Task: estimate the HSE06 ΔSCF on r2SCAN+rVV10 geometries result for a surface As atom (bonded to 3 Ga, and to Ti of the adsorbate; 0.2 Å below the adsorbate-free surface's top heavy atom) beside the adsorbed product of the step Ti(NMe2)4 → Ti(NMe2)3* + NMe2* on pristine GaAs(110) (surface concentration Γ = 0.74 nm⁻²) (remark: its lab check passed, but had no case like this; the product may have lower forms).
Answer: core-level As 3d5/2 binding-energy shift (relative to the substrate's own line) 0.05 eV